Simulation summary

rev-vdW-DF2 gives the CHCHCC/Mo(110) adsorption system a total net Bader charge summed over the adsorbate atoms of -1.85 e, a work function change upon adsorption at one adsorbate per 1.12 nm² of -0.16 eV and a wavenumber of the stiffest harmonic adsorbate mode of 3019 cm^-1.
HSE06 ΔSCF on r2SCAN+rVV10 geometries predicts that a C atom (in CH3Al; bonded to 3 H and Al) of the adsorbed product of the step AlMe2* → AlMe* + Me* (earlier: AlMe3 monomer dissociates at its bond to Me) on clean a-InGaZnO$_{4}$ slab (θ = 0.86 nm⁻²) (remark: its lab check passed, but had no case like this; one small patch, and a learned potential made the glass; the product may have lower forms) has a C 1s core-level binding energy (CLBE, from the surface's pre-adsorption vacuum level, aligned to one measured peak) of 289.55 eV.
DFT-r2SCAN predicts that a Zn atom (bonded to 5 O; to 6 O without the defect; 2.48 Å from the defect) at interstitial H (charge +1; as a hydroxyl; nearest metals Zn at 2.5 Å, In at 2.7 Å, In at 2.7 Å, In at 2.7 Å and Zn at 2.9 Å) in amorphous indium gallium zinc oxide with an atomic ratio of In:Ga:Zn = 2:1:3 (remark: such values missed their lab check; a learned potential made the glass; includes a lasting rearrangement of the glass) has a QCC C_Q for Zn-67 of 25.1 MHz and a quadrupolar asymmetry of 0.14.
DFT-r2SCAN gives an In atom (bonded to 6 O; 3.11 Å from the defect) at interstitial H (charge -1; as H on metal; nearest metals In at 1.8 Å, Ga at 2.2 Å, Ga at 2.7 Å, Zn at 3.1 Å and In at 3.1 Å) in amorphous indium gallium zinc oxide with an atomic ratio of In:Ga:Zn = 1:2:1 (remark: such values missed their lab check, which had only other elements; a learned potential made the glass; usually not the lowest form at this charge) a ¹¹⁵In C_Q of -171 MHz and a quadrupolar asymmetry of 0.68.
r2SCAN+rVV10 gives the reaction RuO4 → RuO4* (with its Ru=O added across a bond of the surface's Si, which opens) on amorphous SiO$_{2}$ with 4.1 Si-CH$_{3}$ groups/nm² (surface cell area 1.45 nm²) (remark: one patch of a glass that a learned potential made; the slab may have a lower form) an atoms-in-molecules (AIM) charge of the reacting Si atom at the transition state of 3.23 e and an atoms-in-molecules (AIM) charge of the reacting Ru atom at the transition state of 2.45 e.
r2SCAN ΔSCF gives the (Al$_{\mathrm{Ge}}$ + N$_{\mathrm{Ge}}$) complex in diamond-cubic germanium (space group Fd$\bar{3}$m, #227) (at the measured lattice, charge 0, atom: Al with 1 N at 2.01 Å and 3 Ge at 2.51 to 2.52 Å, part of the defect) (remark: such values missed their lab check, which had only other elements; one k-point can split like atoms by about 0.3 eV) an Al 2p BE shift referenced to the aluminum-on-germanium defect with charge -1 of 1.20 eV, an Al 2p initial-state CLS vs. Al_Ge (q = -1) of 1.11 eV and a final-state contribution to the Al 2p core-level shift relative to Al on the Ge site in charge state -1 of 0.09 eV.
one-shot HSE06 on r2SCAN+rVV10 orbitals and geometries gives an unsupported 8-cation-layer ZrO$_{2}$ (201) slab cleaved from the antipolar Pbca phase (indexed in a 10.1 × 5.3 × 5.1 Å basis, double-sided H$_{2}$O adsorption, 3 per side per 75 Å² cell) (remark: not checked against measurements) an energy with respect to the bulk monoclinic (P21/c) phase and isolated H$_{2}$O at 0 K of 198.8 meV per cation and an E(parent bulk) − E(monoclinic P21/c bulk) of 54.5 meV per cation.
DFT-r2SCAN predicts that a free-standing 1.16 nm thick (100) film of Ir (space group Fm-3m) (6 atomic layers, with 6.7 F atoms/nm² adsorbed in an ordered layer on the top face, 300 K, current along [011]) (remark: not checked against measurements) has a ballistic conductance per unit width at E − E$_{F}$ = -0.2 eV of 20.2 G₀/nm, a ballistic conductance per unit width at E − E$_{F}$ = -0.1 eV of 18.2 G₀/nm, a ballistic conductance per unit width at E − E$_{F}$ = +0.1 eV of 17.5 G₀/nm and a ballistic conductance per unit width at E − E$_{F}$ = +0.2 eV of 16.7 G₀/nm.
DFT-PBEsol gives the band of the antisymmetric N-H stretch of hydrogen-bonded NH2 bonded to Hf and Si (one mode per cell) at the reacting site before the step N-HfCl3* + NH3 → N-HfCl2(NH2)* + HCl (earlier: HfCl4 binds at N-H and loses Cl as HCl) on β-Si$_{3}$N$_{4}$(0001) functionalized with NH$_{2}$ at 6.0/nm² and NH at 6.0/nm² (1.5 nm² surface cell) (remark: such values missed their lab check in r2SCAN+rVV10) a harmonic frequency of 3322 cm^-1.
RPBE predicts that Ga$_{2}$PtLi (space group Fm$\bar{3}$m, #225) has a lattice parameter along the a axis of 6.2307 Å. Experimentally, it has a = 6.055 Å (filled CaF2 type).
DD-PBE0 on HSE06 geometries predicts that Ga$_{\mathrm{i}}$ in zincblende gallium phosphide (space group F$\bar{4}$3m, #216) (charge +2, spin 1/2, about Td symmetry, nucleus: Ga with 4 P at 2.41 Å and 6 Ga at 2.87 Å, part of the defect and with the most spin) (remark: the isotropic part lacks core polarization) has an A$_{iso}$(⁶⁹Ga) of 4131 MHz and an axial hyperfine coupling constant b of ⁶⁹Ga (with A∥ = a + 2b) of 0.00 MHz.
LC-ωPBE-D3(BJ)/SMD//B3LYP-D4 with no outer waters predicts that the aqueous conversion of [Mo(OH)4(H2O)2] (distorted octahedral, triplet) to [Mo(OH)4(H2O)] (trigonal bipyramidal, triplet) (mass-balanced with liquid-phase water) (remark: not checked against measurements) has a standard Gibbs free energy change at 25 °C of -9.7 kJ/mol.
one-shot HSE06 on r2SCAN+rVV10 orbitals and geometries predicts that a free-standing (100) film of 8 cation layers cut from anatase (I41/amd) TiO2 (2×1 cell, with 4 × (O replaced by NH) on each face per 72 Å² cell) (remark: not checked against measurements; sensitive to the arrangement of H; one-shot gaps come out too wide in this compound; the k-mesh can miss a band edge) has a mean of the top- and bottom-surface EAs of 3.17 eV and a calculated E$_{g}$ (counting any surface states) of 3.4 eV.
PBEsol (partly with r2SCAN force constants) + T-matrix and Boltzmann transport gives vanadium substituting for aluminum in corundum (alumina) (q = -1, S = 3/2, n$_{def}$ = 1×10²⁰ cm⁻³, without phonon–carrier scattering, orientational average) (remark: the same calculation in r2SCAN missed its lab check on dopants that give free carriers; the defect's scattering is probably a little low; leaves out scattering by the defect's spin or reorientation) a lattice thermal conductivity at 300 K with defect scattering from force-constant changes only of 33.6 W/m-K.
optB88-vdW//rev-vdW-DF2 predicts that the reaction CH3C(CH3)N* + O* → CH3C(CH2)N* + OH* on Co(0001) (remark: not checked against measurements) has a reaction energy for separately adsorbed reactants and products of 0.37 eV.
rev-vdW-DF2 predicts that Al(CH$_{3}$)$_{2}$BrCl(a) → Al(CH$_{3}$)$_{2}$Cl(a) + Br(a) on the Al-terminated (110) face of Al$_{3}$Ti has an Al-Br bond length in the transition state (breaking bond) of 2.73 Å, a modulus of the imaginary harmonic frequency of the transition structure on a rigid slab of 65 cm^-1, a Q$_{ads}$^TS (Bader, net) of -0.98 e and a ZPE correction to the forward barrier of -0.01 eV.